Simulation summary

When AuGaSn (F-43m) is calculated with r2SCAN, the colour parameter L* is 90, the colour parameter a* is -4, the b* (CIELAB color) is 4 and the chroma in the CIE L*a*b* colour space is 5.
We ran r2SCAN on Mg4Ag15Al (P4/mmm) and found that its colour parameter L* is 91, its colour parameter a* is 8, its b* (CIELAB color) is 20 and its chroma in the CIE L*a*b* colour space is 21.
We ran r2SCAN on scandium trialuminide (I4/mmm) and found that its colour parameter L* is 82, its colour parameter a* is -2, its b* (CIELAB color) is 4 and its chroma in the CIE L*a*b* colour space is 5.
When TaNb14W (Cmmm) is calculated with r2SCAN, the colour parameter L* is 78, the colour parameter a* is 1, the b* (CIELAB color) is -2 and the chroma in the CIE L*a*b* colour space is 2.
When AuBe5-type ZrNi5 (F-43m) is calculated with r2SCAN, the colour parameter L* is 82, the colour parameter a* is 2, the b* (CIELAB color) is 7 and the chroma in the CIE L*a*b* colour space is 7.
We ran r2SCAN on Zr4AuGa (P4/mcc) and found that its colour parameter L* is 80, its colour parameter a* is 1, its b* (CIELAB color) is 6 and its chroma in the CIE L*a*b* colour space is 6.
When La2AgSb (P4/mmm) is calculated with r2SCAN+rVV10, the colour parameter L* is 71, the colour parameter a* is 1, the b* (CIELAB color) is 1 and the chroma in the CIE L*a*b* colour space is 1.
We ran r2SCAN on Sr6Pt2Ag (P-31m) and found that its colour parameter L* is 84, its colour parameter a* is -8, its b* (CIELAB color) is 28 and its chroma in the CIE L*a*b* colour space is 29.
When Sc4GeTe2Se (P2/m) is calculated with r2SCAN, the colour parameter L* is 66, the colour parameter a* is 2, the b* (CIELAB color) is 5 and the chroma in the CIE L*a*b* colour space is 6.
When Sr2Ag12Al5 (R-3m) is calculated with r2SCAN, the colour parameter L* is 87, the colour parameter a* is 1, the b* (CIELAB color) is 6 and the chroma in the CIE L*a*b* colour space is 6.
We ran r2SCAN on ScHfPdAu (F-43m) and found that its colour parameter L* is 72, its colour parameter a* is 6, its b* (CIELAB color) is 27 and its chroma in the CIE L*a*b* colour space is 28.
When LaIrAs2 (Cmcm) is calculated with r2SCAN, the colour parameter L* is 73, the colour parameter a* is 1, the b* (CIELAB color) is 1 and the chroma in the CIE L*a*b* colour space is 2.
When Ca2Rh5SnSi2 (P4/mbm) is calculated with r2SCAN, the colour parameter L* is 78, the colour parameter a* is 1, the b* (CIELAB color) is 9 and the chroma in the CIE L*a*b* colour space is 9.
When NiAuGa (C2/m) is calculated with r2SCAN, the colour parameter L* is 81, the colour parameter a* is 2, the b* (CIELAB color) is 9 and the chroma in the CIE L*a*b* colour space is 9.
When diindium selenide (P6_3/mmc) is calculated with r2SCAN+rVV10, the colour parameter L* is 80, the colour parameter a* is -1, the b* (CIELAB color) is -2 and the chroma in the CIE L*a*b* colour space is 2.
When YPd2In3 (Immm) is calculated with r2SCAN, the colour parameter L* is 83, the colour parameter a* is 1, the b* (CIELAB color) is 6 and the chroma in the CIE L*a*b* colour space is 6.